Computed values

Within HSE06@PBE, Al4SbAs3 (space group P-43m) (-0.75% biaxial strain in the (001) plane) is found to have a calculated band gap of 1.31 eV.
Within GGA-PBEsol, HfZrNbN₃ (space group P3m1, No. 156) is found to have a calculated band gap of 0.00 eV.
Within HSE06@PBE, SnF2 (space group P42/mnm) is found to have a calculated band gap of 3.65 eV.
Within r²SCAN, ordered GeS₀.₅Se₁.₅ (space group C2, No. 5) is found to have a calculated band gap of 2.12 eV.
Within RPBE, CoRu₃Si₈ (space group Pmmm, No. 47) is found to have a calculated band gap of 0.00 eV.
Al2TeSe (space group R3m) was studied in r2SCAN+D3(BJ), where its calculated band gap equals 1.29 eV.
Within DFT-LDA, GeBi₂S₂Te₂ (space group Imm2, No. 44) is found to have a calculated band gap of 0.00 eV.
Within GLLB-SC, ZrSi₂N₄ (space group Pm, No. 6) (constrained to the GeSi₂N₄ lattice) is found to have a calculated band gap of 3.21 eV.
Measurements on CrSi2 (P6422) find a band gap of 0.35 eV (C40, thermal gap, resistivity and Hall effect). CrSi₂ (chromium disilicide) (space group P6₄22, No. 181) was studied in HSE, where its calculated band gap equals 1.40 eV.
Experiment gives unstrained Li3Bi (Fm-3m) a band gap of 0.7 eV (thermal gap). Within GW (G0W0@PBE), cubic trilithium bismuthide (uniaxial strain ∥ [111]: -2.25%, transverse dimensions constant) is found to have a calculated band gap of 0.90 eV.
Within DFT-LDA, ordered Ti₀.₅Zr₀.₅N (space group P6̄m2, No. 187) ((101̄0) in-plane biaxial strain of +1%) is found to have a calculated band gap of 0.00 eV.
BaAg2S2 (space group P-3m1) was studied in HSEsol, where its calculated band gap equals 1.86 eV.
HfSnGe₃SiN₈ (space group Pm, No. 6) was studied in HSE06@PBE, where its calculated band gap equals 2.62 eV.
Within optB88-vdW, TaAs (space group P-6m2) (-3% biaxial strain in the (0001) plane) is found to have a calculated band gap of 0.00 eV.
Within GGA-PBE, Ba2ZrHfO6 (space group P4/mmm) (on the lattice of Ba2ZrTiO6) is found to have a calculated band gap of 3.34 eV.
Within HSE06@PBE, MgSiSb₂ (space group Pna2₁, No. 33) is found to have a calculated band gap of 1.25 eV.
ordered ZrSe₀.₅Te₁.₅ (space group P3m1, No. 156) ((0001) in-plane biaxial strain of +0.5%) was studied in DFT-LDA, where its calculated band gap equals 0.00 eV.
In the lab, BaTiO3 (P4mm) shows a band gap of 3.3 eV (n-type). Within HSE, tetragonal barium titanium oxide (space group P4mm, No. 99) is found to have a calculated band gap of 3.31 eV.
Within DFT-LDA, ZnIn2O4 (space group Pnma) (-2.4% uniaxial strain along [100]) is found to have a calculated band gap of 0.71 eV.
In the lab, unstrained NiSi (Pnma) shows a band gap of 0 eV (metallic, no gap). NiSi (nickel monosilicide) (space group Pmmn, No. 59) ((010) in-plane biaxial strain of +3.6%) was studied in SCAN, where its calculated band gap equals 0.00 eV.
Within HSE06@PBE, Sn3GeO8 (space group Cmmm) (-1% uniaxial strain along [010]) is found to have a calculated band gap of 2.74 eV.
BaSnO2 (space group P4mm) (on the lattice of PbSnO2) was studied in GGA-PBEsol, where its calculated band gap equals 1.00 eV.
Within PBE+D3(BJ), SnGeSiN₄ (space group Pm, No. 6) (uniaxial strain ε = -0.5% along [100]) is found to have a calculated band gap of 1.81 eV.
In experiments on CoSbS (Pbca), the band gap is 0.69 eV (undoped, from high-temperature resistivity, Arrhenius fit of resistivity). Within PBE0, CoSbS (cobalt sulfoantimonide) (space group P2₁3, No. 198) ((001) in-plane biaxial strain of -0.8%) is found to have a calculated band gap of 1.98 eV.